First-principles data

Task: estimate the HSE06 ΔSCF on r2SCAN+rVV10 geometries result for a C atom (in C6H19AlHfN3O2; bonded to 3 H and N; one of 6 alike) of the adsorbed product of the step Al-O-H* + Hf(NMe2)4 → Al-O-Hf(NMe2)3* + HNMe2 (earlier: AlMe3 monomer binds at O-H and loses Me as CH4, then H2O replaces the grafted group's Me with OH, releasing CH4 (twice)) on α-cristobalite SiO₂ (101) with silanol number αOH = 4.9 nm⁻² (single silanols) (at a coverage of 0.61/nm²) (remark: not checked against measurements; the product may have lower forms).
Answer: ΔEB(C 1s) vs. C bonded to 3 H and 1 N in Hf(NMe2)4(g) -0.11 eV

Q: What does PBEsol ΔSCF on r2SCAN+rVV10 geometries give for a C atom (bonded to 3 H and Si; one of 6 alike) of intact adsorbed SiMe3(NHSiMe3) on bare RuAl(110) (coverage 1.00 per nm²) (remark: not checked against measurements; at best metastable, as a reacted form is lower; the hole is probably overscreened in this small cell; a charge-transfer final state, so the main line may lie higher)?
A: The core-level C 1s binding-energy shift (relative to C bonded to 3 H and Si in gaseous SiMe3(NHSiMe3), after adding the adsorbate-free surface's work function) is 0.05 eV.